Simulation summary

| crystal | symmetry | system | theory | remark | result | observed |
|---|---|---|---|---|---|---|
| the reactant complex of the gas-phase ligand exchange Rh(CH2CHCH2)3 + AlCl3 → Rh(CH2CHCH2)2Cl + Al(CH2CHCH2)Cl2 | - | singlet | PBE0-D3(BJ)//ωB97X-D3(BJ) | not checked against measurements | enthalpy at 298 K relative to the separated reactants -82.6 kJ/mol | - |
| Si(110):H with one H bonded to each outermost Si | - | reaction Si-H* + HfCl4 → Si-HfCl3* + HCl (ligand exchange on a hydrogen-ended surface), 1.25 nm² supercell | transition-state theory on r²SCAN+rVV10 | not checked against measurements | log10 of the rate of crossing the barrier in s⁻¹ (from the gas at 1 Torr, per free site, 100 °C) -22.4; log10 of the rate of crossing the barrier in s⁻¹ (from the gas at 1 Torr, per free site, 200 °C) -17.3; log10 of the rate of crossing the barrier in s⁻¹ (from the gas at 1 Torr, per free site, 300 °C) -13.9; log10 of the rate of crossing the barrier in s⁻¹ (from the gas at 1 Torr, per free site, 400 °C) -11.5; log10 of the rate constant of crossing the barrier in s⁻¹ (from the adsorbed state, 100 °C) -15.1; log10 of the rate constant of crossing the barrier in s⁻¹ (from the adsorbed state, 200 °C) -9.1 | - |
| melt-quenched amorphous InGaZnO<sub>4</sub> (quench rate 3 K/ps) | - | O atom (bonded to 4 In and 1 Zn; 2.56 Å from the defect) at an O vacancy holding one H (charge +1; as H on metal; the missing O was bonded to 2 In and 1 Ga; nearest metals Ga at 1.8 Å, In at 2.0 Å, In at 2.4 Å, Zn at 3.2 Å and Zn at 3.3 Å) | HSE06 on r²SCAN geometries | such values missed their lab check; a learned potential made the glass | quadrupole coupling C_Q of ¹⁷O -1.04 MHz | - |
| loss of H⁺ from [InF(H<sub>2</sub>O)<sub>5</sub>]²⁺ to form [InF(OH)(H<sub>2</sub>O)<sub>4</sub>]⁺ in aqueous solution | - | - | r²SCAN-D4/SMD//B3LYP-D4 with no outer waters and a literature proton hydration energy | the same calculation in ωB97M-V/SMD missed its lab check; the method's mean absolute error on like measurements is 4.0 log units | pKa at 25 °C 1.7 | - |
| polar o-phase (Pca21) HfO<sub>2</sub> (100) film with 6 layers of metal ions and vacuum on both sides | - | c as the polar axis, lateral cell dimensions optimized, areas of the unrelaxed slab, no adsorbates | LDA on r²SCAN+rVV10 geometries | not checked against measurements; the film left that phase as it relaxed, and what it became depends on the search | excess energy per surface area (mean of both faces, relative to the crystal) 1.422 J/m²; energy relative to the bulk monoclinic (P21/c) phase 422.4 meV per cation; magnitude of the difference between its faces' vacuum levels 0.00 eV | - |
| orthorhombic titanium disilicide | Fddd | interstitial fluorine (F<sub>i</sub>), most stable configuration, F chemical potential from HF (reactant) and H<sub>2</sub> (product) | PBEsol on rescaled r²SCAN geometries | not checked against measurements | solution energy (without zero-point energy) 2.90 eV; solution energy (with zero-point energy from r2SCAN) 2.84 eV | - |
| shorted FeCAP made of (001)-oriented Pca21 ZrO<sub>2</sub> and (111)-oriented, vanadium-terminated VN electrodes | - | single-domain slab with 8 cation planes, rock-salt-structured VN strained to match it, abrupt contacts, P = 0 for cubic fluorite | r²SCAN+rVV10 | not checked against measurements | lower principal strain of the electrode to fit the film (positive if tensile) 4.8 %; higher principal strain of the electrode to fit the film (positive if tensile) 5.0 % | - |
| α-cristobalite SiO2(101) with 4.9 single silanols per nm² | - | C atom (bonded to 3 H and C; one of 6 alike) of intact adsorbed La(iPrCp)3, coverage 0.61 per nm² | PBEsol ΔSCF on r²SCAN+rVV10 geometries | its lab check passed, but had no case like this | core-level C 1s binding energy (from the vacuum level of the adsorbate-free surface, calibrated to one measured line) 289.75 eV | - |
| clean (10-10)-oriented AlN surface | - | Si atom (bonded to 4 F) of intact adsorbed SiF4, at a coverage of 1.08/nm² | PBEsol ΔSCF on r²SCAN+rVV10 geometries | its lab check passed, but had no case like this; at best metastable, as a reacted form is lower; less sure, as electrons probably drifted into a level that the hole pulls down | core-level Si 2p3/2 binding energy (from the vacuum level of the adsorbate-free surface, calibrated to one measured line) 111.16 eV | - |
| Ca/Hf co-substituted wurtzite AlN with cation-site fractions of 16.7% Ca and 16.7% Hf | - | (0001) film, equibiaxial strain 0%, one SQS realization, cell contents Al<sub>32</sub>Ca<sub>8</sub>Hf<sub>8</sub>N<sub>48</sub> | r²SCAN+rVV10 | not checked against measurements | longitudinal sound speed along c at open circuit 7.31 km/s | - |
| a-Al<sub>2</sub>O<sub>3</sub> with a surface OH coverage of 7.2 per nm² | - | MoO2Cl2 adsorbed on a full inhibitor layer of chlorotrimethylsilane (bound by SiMe3Cl + H* → SiC3H9* + HCl; 2.7 per nm²), less one molecule per cell,, surface cell area 1.11 nm² | transition-state theory on optB88-vdW//r²SCAN+rVV10 | not checked against measurements; one patch of a glass that a learned potential made; the slab has a lower form; with estimated vibrations | Arrhenius activation energy of molecular desorption (400 °C) 1.15 eV; log10 of the rate constant of molecular desorption in s⁻¹ (250 °C) 6.8; log10 of the rate constant of molecular desorption in s⁻¹ (400 °C) 9.3; log10 of the rate constant of molecular desorption in s⁻¹ (550 °C) 10.8 | - |
| pristine Mo(110) | - | surface Mo atom (bonded to 10 Mo, and to 2 C of the adsorbate; 0.1 Å above the adsorbate-free surface's top heavy atom; one of 2 alike) beside intact adsorbed Pt(MeCp)Me3, at a coverage of 0.89/nm² | PBEsol ΔSCF on r²SCAN+rVV10 geometries | its lab check passed, but had no case like this; partly dissociated, with a bond stretched by over 18% | core-level Mo 3d5/2 binding energy (from the Fermi level, calibrated to one measured line) 227.76 eV; core-level Mo 3d5/2 binding-energy shift (relative to the substrate's own line) -0.14 eV | - |
| an extra Ge atom in amorphous Si3N4 | - | charge +2, Fermi level at mid-gap, mean over cells' lowest sites | DD-PBE0 on r²SCAN geometries | not checked against measurements; a learned potential made the glass; the guest binds to a flaw of the glass in some cells | solution energy (against a free Ge atom) -1.08 eV | - |
| gas-phase reaction As(OEt)3 → As(OH)(OEt)2 + C2H4 | - | - | r²SCAN-D4//PBE0-D3(BJ) | not checked against measurements | activation enthalpy at 298 K (one step) 227.8 kJ/mol | - |
| thermal ALD of Ru on Ru(0001) from Ru(dmbd)(CO)3, then chd | - | doses: 10 Pa for 2 s then 100 Pa for 10 s, with 5 s purges, chd: 1,3-cyclohexadiene, dmbd: 2,3-dimethylbutadiene | a mean-field microkinetic model on RPBE//rev-vdW-DF2 (worse than guessing on published processes) | this model missed its lab check; the model has no sink for the precursor's carbon, so any that stays limits growth; no growth of Ru, with solid C favoured; that may be false, as this functional puts deposition too far uphill | net Ru growth per cycle (100 °C) 0.00 atoms/nm²; net Ru growth per cycle (200 °C) 0.00 atoms/nm² | - |
| (-111) face of bare monoclinic ZrO<sub>2</sub> | - | ordered monolayer of the carboxylic acid C3H6O2 (R-COOH → RCOO* + H*, R = ethyl, H* on a surface anion) | rev-vdW-DF2 | this kind of calculation missed its lab check | packing density with the lowest energy per molecule (out of 2.25 and 4.51) 2.25 molecules/nm² | - |
| tetragonal rutile stannic oxide | - | vacancy on O's site, charge state +2 | PBEsol | a lower structure may have been missed; this charge state may not be the stable one | distance from the vacant site to Sn (the 3 nearest Sn) 2.29 Å; distance from the vacant site to O (the nearest O) 2.49 Å | - |
| Co_Si substitutional defect at the coincidence-site-lattice interface of Si-terminated CoSi<sub>2</sub>(111) and Ru(0001) | - | one antisite per 0.86 nm² of interface, 7:13 surface-cell match, rotation angle 5.2°, Ru under 2% and 2% in-plane strain | PBEsol | the same calculation in r2SCAN missed its lab check; an idealized interface, with no sites tried inside the Ru; the conductor would break within itself first | Rice-Wang change in the work of separation per antisite atom (negative if embrittling) (antisite atom on the CoSi2 fracture surface) -0.70 eV | - |
| solid In(C6H13O)3(C7H10N2) (C6H13O has SMILES CCC(C)([O-])CC, C7H10N2 has SMILES CN(C)c1ccncc1) | - | molecular crystal, space group P21/c, 4 formula units per primitive cell | PBE0-D4//rev-vdW-DF2 | the same calculation in rev-vdW-DF2 missed its lab check on differences between like compounds | static sublimation energy (no vibrations) 169.9 kJ/mol; sublimation enthalpy at 298 K (estimated as the static energy minus 2RT) 164.9 kJ/mol; D4 dispersion part of the static sublimation energy 176.5 kJ/mol | - |
| orthorhombic dinickel silicide(110) slab | Pnma | outer planes as cut: Si/Ni/Ni/Ni at depths of 0.0/0.1/0.5/0.8 Å, axes: 5.0 × 3.7 × 7.0 Å | r²SCAN+rVV10//rev-vdW-DF2 | not checked against measurements | work function 4.94 eV | Ni2Si (Pnma): work function 4.94 eV |
| gaseous ZnMe(OSiMe3) | - | name: methyl(trimethylsiloxo)zinc | ωB97M-V//ωB97X-D3(BJ) | the ion is at best metastable | Zn 4s share of the extra electron's orbital in the relaxed anion 46 %; C 2p share of the extra electron's orbital in the relaxed anion 12 %; C 2s share of the extra electron's orbital in the relaxed anion 5 %; share of the extra electron's orbital in the relaxed anion that lies outside the free atoms' occupied shells 30 %; root-mean-square radius of the extra electron's orbital in the relaxed anion 2.4 Å | - |
| amorphous In-Ga-O with In:Ga = 1:1 | - | O atom (bonded to 3 In and 1 Ga; 3.60 Å from the defect) at an O vacancy (charge 0; the missing O was bonded to 2 In and 1 Ga; nearest metals In at 1.8 Å, In at 2.3 Å, Ga at 3.0 Å, Ga at 3.1 Å and Ga at 3.3 Å) | HSE06 on r²SCAN geometries | such values missed their lab check; a learned potential made the glass | quadrupole coupling C_Q of ¹⁷O 3.36 MHz | - |
| a single Ru adatom on one layer of pseudomorphic Co on Cu(100) | - | - | PBEsol | not checked against measurements; the adatom is metastable, as it's lower once it enters or rearranges the surface; the added element's arrangement is assumed | hopping diffusion barrier in the easiest direction 0.902 eV; barrier for exchange with a surface atom 0.348 eV | - |
| thermal ALD of NbSi2 on Si-terminated NbSi2(10-12) from NbCp(CO)4, then SiCl4, then H2 | - | doses: 10 Pa for 2 s then 100 Pa for 10 s then 100 Pa for 10 s, with 5 s purges | a mean-field microkinetic model on r²SCAN+rVV10//rev-vdW-DF2 (worse than guessing on published processes) | this model missed its lab check; the model has no sink for the precursor's carbon, so any that stays limits growth; saturation is unsure, as dense layers rebuild the surface; no growth of NbSi2, with solid C favoured; that may be false, as this functional puts deposition too far uphill | net Nb growth per cycle (100 °C) 0.00 atoms/nm²; net Si growth per cycle (100 °C) 0.00 atoms/nm² | - |